Calculated properties

Within r²SCAN, ordered Ta0.5Nb0.5SiC2 (P3m1, no. 156) (-3% biaxial strain in the (10-10) plane) is found to have a strain energy per atom of 32.22 meV/atom and an average in-plane normal stress (+ tensile, − compressive) of -14.52 GPa. Within PBEsol, Br2CsIn (R-3m, no. 166) (+2.25% biaxial strain in the (0001) plane, other dimensions held) is found to have a strain energy per atom of 4.239 meV/atom and an average in-plane normal stress (+ tensile, − compressive) of 0.716 GPa. Within PET-MAD-S 1.6 (machine-learned potential), GaAlB2P4 (Amm2) (-3% biaxial strain in the (001) plane) is found to have a strain energy per atom of 19.65 meV/atom and an average in-plane normal stress (+ tensile, − compressive) of -7.000 GPa. monoclinic HfO2 (P21/c) (+1.5% shear strain between [100] and [010]) was studied in PET-OMat-S (machine-learned potential), where its strain energy per atom equals 1.054 meV/atom and its stress in shear equals 1.938 GPa. Within r²SCAN, ordered K0.5Rb0.5TlO (Cm, no. 8) (-1.6% biaxial strain in the (010) plane) is found to have a strain energy per atom of 2.020 meV/atom and an average in-plane normal stress (+ tensile, − compressive) of -0.835 GPa. Within MS1, GeSi2 (P3m1, no. 156) (+1.2% uniaxial strain along [0001]) is found to have a strain energy per atom of 1.997 meV/atom and a σ (uniaxial, tension positive) of 2.538 GPa. Ge2LaPdSi (I4mm, no. 107) (+2% biaxial strain in the (100) plane) was studied in OFR2 (remark: doubtful), where its strain energy per atom equals 6.078 meV/atom. Within PBEsol, 4H-zinc sulfide (+2% uniaxial strain along [11-20]) is found to have a strain energy per atom of 2.203 meV/atom and a σ (uniaxial, tension positive) of 1.833 GPa.